## first-order saddle point on the gas-phase ligand-exchange pathway from GaH₂(CH₃) + AlH₃ to GaH₃ + AlH₂(CH₃), singlet pathway
ωB97X-D3(BJ) results
distance between the Ga and C atoms of the bond being broken: 2.01 Å
order of the breaking gallium-carbon bond from Mayer analysis: 0.93
distance between the Al and H atoms of the bond being broken: 2.43 Å
order of the breaking aluminum-hydrogen bond from Mayer analysis: 0.14
length of the developing gallium–hydrogen bond: 1.60 Å
Mayer bond order of the forming Ga-H bond: 0.81